Calculated properties

crystal & space group & case & observed & functional & remark & ΔH$_{f}$ [eV per atom] \\
\hline
ordered Hg$_{0.2}$Zn$_{0.8}$S$_{0.4}$Te$_{0.6}$ & R3m, No. 160 & - & - & WC & doubtful: it includes the strain energy of another functional's geometry & -0.39 \\
MnFe & R-3m, No. 166 & - & - & DFT (LDA) & not the ground state; doubtful: it includes the strain energy of another functional's geometry & -0.06 \\
Ag$_{3}$Co & Pm-3m, No. 221 & - & - & PET-OMat-S (machine-learned potential) & - & 0.35 \\
SnVS2Se2 & P-6m2 & - & - & hybrid DFT (HSE06) & doubtful: it includes the strain energy of another functional's geometry & -0.38 \\
Pd$_{3}$PtGe$_{2}$ & P-6m2, No. 187 & - & - & LAK & doubtful: it includes the strain energy of another functional's geometry & -0.31 \\
Y$_{2}$MgSiSe$_{6}$ & R-3, No. 148 & - & - & vdW-DF-cx & doubtful: it includes the strain energy of another functional's geometry & -1.26 \\
Pd4Ag2MgZn & P4/mmm & - & - & DFT (r2SCAN) & - & -0.41 \\
Ga$_{5}$NiPdSr & Imm2, No. 44 & - & - & AM05 & doubtful: it includes the strain energy of another functional's geometry & -0.50 \\
GaMnHf$_{4}$ & P4/mcc, No. 124 & - & - & DFT (LDA) & doubtful: it includes the strain energy of another functional's geometry & -0.23 \\
LaAu5 & F-43m & - & - & hybrid DFT (HSE06) & - & -0.52 \\
NaSeO$_{4}$ & P-1, No. 2 & - & - & MACE-MPA-0 (machine-learned potential) & - & -1.07 \\
TaNbWMo & F-43m & - & - & MS2 & - & -0.10 \\
InNi$_{2}$CoSb & P-6m2, No. 187 & - & - & DFT (r2SCAN) & - & -0.01 \\
AuW$_{4}$GeC$_{2}$ & P-6m2, No. 187 & - & - & DFT (r2SCAN) & - & 0.19 \\
YMg$_{2}$PO$_{6}$ & R3, No. 146 & - & - & RPA@r²SCAN & - & -2.86 \\
Hf2Mn3Ga & R-3m & - & - & r²SCAN-L & - & -0.28 \\
ordered Hf$_{0.75}$Ti$_{0.25}$RhSi & Pm, No. 6 & - & - & r²SCAN+SOC & doubtful: it includes the strain energy of another functional's geometry & -1.09 \\
ZnPdRuCa$_{2}$ & Imm2, No. 44 & - & - & PET-OMat-S (machine-learned potential) & - & -0.29 \\
ScGaInAlN4 & Pm & - & - & AM05 & doubtful: it includes the strain energy of another functional's geometry & -0.82 \\
CoAl2Ge2 & C2/m & - & - & DFT (PBEsol) & - & -0.20 \\
Cu$_{2}$SiSe$_{3}$ & Cm, No. 8 & Cm ordering & - & PET-OMat-S (machine-learned potential) & - & -0.19 \\
ordered BaSb$_{1.5}$As$_{0.5}$P & P1, No. 1 & - & - & DFT (r2SCAN) & - & -0.67 \\
Na$_{4}$HF$_{3}$ & Pm-3m, No. 221 & - & - & hybrid DFT (HSE06) & - & -2.17 \\
LaZnAl2Si & I4mm & - & - & DFT (PBEsol) & - & -0.47 \\
InCu2SnBi & C2/m & - & - & r²SCAN+SOC & doubtful: it includes the strain energy of another functional's geometry & 0.12 \\
LaYSbBi & R3m, No. 160 & - & - & DFT (PBEsol) & - & -1.12 \\
VO & P6$_{3}$mc, No. 186 & - & VO (Fm-3m): formation enthalpy = -100 kcal/mol (298 K) & N12 & - & -1.63 \\
NiPdHf$_{2}$Si$_{4}$ & Pm, No. 6 & - & - & DFT (LDA) & doubtful: it includes the strain energy of another functional's geometry & -0.49 \\
NbTaTe & P4mm, No. 99 & - & - & r²SCAN+D3(BJ) & - & -0.30 \\
AgNaSe & Cmme, No. 67 & - & - & PBEsol+D3(BJ) & doubtful: it includes the strain energy of another functional's geometry & -0.44 \\
Ga$_{4}$BAs$_{4}$Sb & R3m, No. 160 & - & - & TM & doubtful: it includes the strain energy of another functional's geometry & -0.02 \\
Cr$_{2}$TaCN$_{2}$ & P3m1, No. 156 & - & - & DFT (r2SCAN) & - & -0.43 \\